1. trigonal B₂P₂O₇F₂ (P3̄): DFT-r2SCAN G 25 GPa, Young's modulus (Y) 60 GPa
2. orthorhombic TiVB₂ (Amm2): DFT-PBEsol G 213 GPa, Young's modulus (Y) 498 GPa
3. GaVO4 (P-1): r2SCAN+U G 49 GPa, Young's modulus (Y) 128 GPa
4. tetragonal KBa₂Ti₂H₃O₄ (I4/mmm): DFT-r2SCAN G 39 GPa, Young's modulus (Y) 97 GPa
5. rhombohedral LiBeP (R3m): r2SCAN+rVV10 G 66 GPa, Young's modulus (Y) 156 GPa
6. LiMnFeSiN4 (I-4): DFT-r2SCAN G 60 GPa, Young's modulus (Y) 160 GPa
7. monoclinic vanadium pentoxide (V₂O₅) (C2/m): r2SCAN+U G 23 GPa, Young's modulus (Y) 60 GPa
8. hexagonal NaLiC₁₂ (P6̄m2): DFT-r2SCAN G 111 GPa, Young's modulus (Y) 266 GPa
9. triclinic RhBi₂ (P1̄): r2SCAN+D4 G 20 GPa, Young's modulus (Y) 52 GPa
10. LaNiAsO6 (P-6c2): DFT-r2SCAN G 63 GPa, Young's modulus (Y) 168 GPa
11. monoclinic Te₃Se (C2): r2SCAN+rVV10 G 15 GPa, Young's modulus (Y) 37 GPa
12. Mg5Pd5Sb (R3m): r2SCAN+rVV10 G 30 GPa, Young's modulus (Y) 80 GPa
13. orthorhombic gallium monoxide (GaO) (Pnnm): DFT-r2SCAN G 36 GPa, Young's modulus (Y) 74 GPa
14. rhombohedral bismuth ferrite: r2SCAN+U G 45 GPa, Young's modulus (Y) 119 GPa
15. cubic VMo (Fd3̄m): DFT-r2SCAN G 64 GPa, Young's modulus (Y) 176 GPa
16. cubic Sc₃AsSe₃ (I4₁32): r2SCAN+rVV10 G 43 GPa, Young's modulus (Y) 106 GPa